Simulation summary

calcium rhodium silicide (Ca2RhSi2) (C2/m, monoclinic)
functional: r2SCAN meta-GGA
mean imaginary dielectric constant ε₂ due to interband transitions at wavelengths of 800 to 2500 nm: 20

AgAuTe2 (C2/m)
functional: r2SCAN+rVV10
nearest-neighbour bond length d(Au–Te): 2.67 Å
nearest-neighbour bond length d(Ag–Te): 2.78 Å

C30H34P2S2 (P1, triclinic)
functional: r2SCAN+rVV10 shifted to the HSE06 gap
direct absorption onset at α = 1 μm⁻¹: 2.77 eV
calculated excess of the optical onset over the energy gap: 0.04 eV
direct absorption onset at α = 10 μm⁻¹: 2.77 eV
direct contribution to the absorption coefficient at 589 nm: 0.00 per μm
theoretical maximum power conversion efficiency of a 0.5 μm thick solar cell from direct absorption: 5.1 %

sodium lead chromium chloride (NaPb2CrCl8) (P2/m, monoclinic)
functional: r2SCAN+U+rVV10
E above hull: 75 meV atom⁻¹
density: 3.99 g/cc
heat of formation with spin-orbit effects included: -1.393 eV per atom

HgV2(P2O7)2 (P-1, triclinic)
functional: HSE06 hybrid DFT
calculated band-gap energy: 2.5 eV

HfNiSi3 (Cmmm)
functional: r2SCAN meta-GGA
hafnium 5d density of states at the Fermi energy per eV per hafnium atom: 0.34
nickel 3d density of states at the Fermi energy per eV per nickel atom: 0.11
silicon 3p density of states at the Fermi energy per eV per silicon atom: 0.098

La4Bi2PTe (P2/m, monoclinic)
functional: r2SCAN+rVV10
volume: 33 Å³/atom

sodium silver zinc fluoride (Na2AgZnF8) (P-1, triclinic)
functional: r2SCAN meta-GGA
volume: 14 Å³/atom

strontium lanthanum oxide (SrLa2O4) (Cmcm, orthorhombic)
functional: r2SCAN meta-GGA
bulk/shear modulus ratio: 3.86
longitudinal wave velocity: 4.80 km/s
transverse sound velocity: 2.11 km/s
Debye sound velocity vD: 2.38 km/s
θD: 273 K
minimum lattice thermal conductivity κ_min: 0.75 W/(m·K)

intermetallic CaYNi2 (R3m, rhombohedral)
functional: r2SCAN+rVV10
g(EF): 0.55 per eV per atom

Sc2MnGeSi (C2/m, monoclinic)
functional: r2SCAN meta-GGA
scandium 3d density of states at the Fermi energy per eV per scandium atom: 0.50
manganese 3d density of states at the Fermi energy per eV per manganese atom: 0.35
germanium 4s density of states at the Fermi energy per eV per germanium atom: 0.013
germanium 4p density of states at the Fermi energy per eV per germanium atom: 0.14
silicon 3p density of states at the Fermi energy per eV per silicon atom: 0.070

intermetallic Ca2RhPt2 (Immm, orthorhombic)
functional: r2SCAN meta-GGA
calcium 3d density of states at the Fermi energy per eV per calcium atom: 0.10
rhodium 4d density of states at the Fermi energy per eV per rhodium atom: 0.54
platinum 5d density of states at the Fermi energy per eV per platinum atom: 0.24